[PBE0-D3(BJ)//ωB97X-D3(BJ)] gas-phase dissociative ionization e⁻ + GeMe3(OPh) → GeMe2(OPh) + CH3⁺ + 2 e⁻ (remark: not checked against measurements): 0 K thermochemical limit for the reaction = 13.30 eV
[B2GP-PLYP-D3(BJ)//ωB97X-D3(BJ)] the gas-phase dissociative electron attachment e⁻ + BeCl2 → BeCl + Cl⁻ (remark: not checked against measurements): 0 K thermochemical limit for the reaction = 1.94 eV